We ran DFT-PBE on PtFeGe$_{2}$ (P2$_{1}$, no. 4) (+2.4% (001) biaxial strain) and found that its net spin moment is 0.0 μB/atom.
When MnCoPt4Al2 (R-3m) (at 10 GPa) is calculated with DFT (LDA), the net spin moment is 0.7 μB/atom.
We ran revPBE on FeW$_{3}$ (R$\bar{3}$m, no. 166) and found that its net spin moment is 0.5 μB/atom.
We ran PBE+U on Ba3Ti4V2O15 (C2) and found that its net spin moment is 0.1 μB/atom.
We ran optB88-vdW on Co5O8 (F-43m) and found that its net spin moment is 0.4 μB/atom.
We ran PBE+U on Fe$_{2}$Cs$_{4}$O$_{5}$ (C2/c, no. 15) and found that its net spin moment is 0.0 μB/atom.
When Ta$_{2}$RuAlPb$_{4}$O$_{12}$ (I4/mmm, no. 139) is calculated with optB86b-vdW, the net spin moment is 0.0 μB/atom.
When cubic perovskite lanthanum cobalt oxide is calculated with hybrid DFT (HSE06) (remark: doubtful), the net spin moment is 0.0 μB/atom. Experimentally, LaCoO3 (perovskite, pseudocubic) has a saturation moment per atom of 0.7 μB (10 K, per Co, at 25 kOe in plane; epitaxial film, tensile-strained on SrTiO3/Si(100), SQUID magnetometry).
We ran WC on FeTiBi₂O₆ (Amm2) and found that its net spin moment is 0.4 μB/atom.
We ran rSCAN on Pd$_{3}$V (Pm$\bar{3}$m, no. 221) (remark: not the ground state) and found that its net spin moment is 0.3 μB/atom.
When Co$_{2}$FeSi (Fm$\bar{3}$m, no. 225) (-1% (001) biaxial strain) is calculated with PW91, the net spin moment is 1.3 μB/atom. Experimentally, unstrained Co2FeSi (L2_1, Fm-3m) has a saturation moment per atom of 1.477 μB (10.2 K).
We ran LDA+SOC on Ni (Fm-3m) and found that its net spin moment is 0.6 μB/atom. In the lab, it shows a saturation moment per atom of 0.6 μB (bulk value).
We ran DFT-PBEsol on GaTlCo$_{4}$Fe$_{2}$ (R$\bar{3}$m, no. 166) and found that its net spin moment is 1.3 μB/atom.
When Ti2CrCN2 (P-3m1) is calculated with r²SCAN+rVV10, the net spin moment is 0.4 μB/atom.
When InNiCo (P3m1, no. 156) (+3% (0001) biaxial strain) is calculated with LAK, the net spin moment is 0.7 μB/atom.
When Mn$_{2}$Sb$_{2}$Te$_{5}$ (P$\bar{3}$m1, no. 164) (FM spin arrangement) is calculated with rev-vdW-DF2, the net spin moment is 1.1 μB/atom.
We ran DFT-PBEsol on Ni$_{3}$Fe (P4/mmm, no. 123) and found that its net spin moment is 1.1 μB/atom. Experimentally, Ni3Fe (Cu3Au type, Pm-3m) has a saturation moment per atom of 1.2 μB (0 K, ordered state).
When NbVC$_{2}$ (P$\bar{6}$m2, no. 187) (at p = 10 GPa) is calculated with DFT (LDA), the net spin moment is 0.0 μB/atom.
We ran DFT-PBEsol on Ni$_{2}$Pd (Immm, no. 71) (ferromagnetic (110) planes stacked antiferromagnetically) and found that its net spin moment is 0.0 μB/atom.
When NbErO₄ (I4̄m2) (+2% isotropic strain within the (001) plane) is calculated with hybrid DFT (HSE06), the net spin moment is 0.5 μB/atom.
We ran DFT (LDA) on ErGa2 (P6/mmm) (-0.5% biaxial strain in the (10-10) plane) and found that its net spin moment is 0.8 μB/atom.
We ran DFT-PBE on Cu3Au-type Pt$_{3}$V and found that its net spin moment is 0.3 μB/atom. Experiment gives it a saturation moment per atom of 0.0253 μB (Cu3Au type, atomically ordered).
When Pd$_{6}$PtCo$_{7}$ (P4/mmm, no. 123) is calculated with WC, the net spin moment is 1.1 μB/atom.
When beta-chromic phosphate (Cmcm, no. 63) is calculated with DFT (r2SCAN) (remark: not the ground state), the net spin moment is 0.5 μB/atom.